Computed values

| formula | system | functional | interatomic distance r(Si-H) for the bond to the departing group [angstrom] | magnitude of the imaginary wavenumber [1/cm] |
|---|---|---|---|---|
| the third transition state in the aqueous cleavage of the Si-H bond of Si(OH)-H on an edge of a ten-atom cage cut from silicon and capped with H, as on a (100) face (a cluster model of silicon) by water (helped by NH3) | 3 further explicit waters, etchant at 1 mol/L, associative path; at this point: H transfer | B3LYP-D4/C-PCM | 3.411 | 1122 |